First-principles data

Crystal; Symmetry; System; Functional; Thermoelectric power at 600 K and a carrier density of 1e+18 cm⁻³ [μV/K]; Thermoelectric power at 600 K and a carrier density of 1e+19 cm⁻³ [μV/K]; Thermoelectric power at 600 K and a carrier density of 1e+20 cm⁻³ [μV/K]; Thermoelectric power at 600 K and a carrier density of 1e+21 cm⁻³ [μV/K]
CaTi2SnO6; Amm2; electron transport; HSE06 + SOC; -684; -486; -288; -99
Ba3SnO; Imma; electron transport; HSE06 + SOC; 14; -25; -108; -66
Cs2Cd(SeO3)2; R-3m; electron transport; r²SCAN + SOC; -562; -365; -179; -39
HgGeTe; P3m1; electron transport; HSE06 + SOC; -10; -10; -10; -9